Computed values

LAK on r²SCAN geometries run on amorphous InGaZnO₄ generated with a cooling rate of 270 K/ps, O atom (bonded to 2 Ga and 1 Zn; 3.07 Å from the defect) at interstitial H (charge +1; as a hydroxyl; nearest metals Ga at 2.4 Å, Zn at 2.5 Å, Zn at 2.6 Å, In at 2.9 Å and Zn at 2.9 Å) (remark: such values missed their lab check; a learned potential made the glass; includes a lasting rearrangement of the glass) finished: ¹⁷O quadrupole coupling C_Q (eQV_zz/h) = 5.30 MHz